crystal & space group & system & method & result \\
\hline
hcp Ir & P63/mmc & +3.6% biaxial strain in the (11-20) plane, other dimensions held & MEAM (force field) & lowest zone-centre optic mode frequency (negative when imaginary) 127.0 1/cm \\
CsCl-type MnRh & - & under biaxial strain of +2.4% in the (110) plane & HSE06 hybrid DFT & lowest zone-centre optic mode frequency (negative when imaginary) 188.3 1/cm \\
LiO & P4$_{2}$/mnm, #136 & uniaxial [100] strain of -1.6% & HSE06 hybrid DFT & lowest zone-centre optic mode frequency (negative when imaginary) 135.3 1/cm \\
orthorhombic BaSi$_{2}$ & - & under biaxial strain of -1.6% in the (010) plane & GGA-PBEsol & lowest zone-centre optic mode frequency (negative when imaginary) 53.30 1/cm \\
CaGe & Cmcm, #63 & under biaxial strain of -1.5% in the (001) plane & r2SCAN meta-GGA & lowest zone-centre optic mode frequency (negative when imaginary) 97.99 1/cm \\
HfPdCuGa$_{2}$ & I-4m2, #119 & - & PET-OMat-S (machine-learned potential) & lowest zone-centre optic mode frequency (negative when imaginary) 70.92 1/cm \\
RuAsTe & P21/c & - & r2SCAN meta-GGA & lowest zone-centre optic mode frequency (negative when imaginary) 100.8 1/cm; mean κ$_{lat}$ (T = 300 K) 21.89 W m-1 K-1; isotopically pure lattice thermal conductivity κ$_{pure}$ at 300 K, averaged over x, y and z 23.88 W m-1 K-1 \\
Zn$_{2}$Cd$_{3}$S$_{3}$Te$_{2}$ & R3m, #160 & - & r2SCAN meta-GGA & lowest zone-centre optic mode frequency (negative when imaginary) 25.81 1/cm \\
ZrMoS$_{4}$ & Cm, #8 & - & r2SCAN+D3(BJ) & lowest zone-centre optic mode frequency (negative when imaginary) 108.7 1/cm \\
BaSrPdAg & Amm2, #38 & under biaxial strain of +2% in the (001) plane & GGA-PBEsol & lowest zone-centre optic mode frequency (negative when imaginary) 61.21 1/cm \\
ScTiPd$_{4}$Al$_{2}$ & P4/mmm, #123 & - & MACE-MPA-0 (machine-learned potential) & lowest zone-centre optic mode frequency (negative when imaginary) 51.96 1/cm \\
L12 ZnPt3 & Pm-3m & on the lattice of MnPt3 & r2SCAN meta-GGA & lowest zone-centre optic mode frequency (negative when imaginary) 104.1 1/cm \\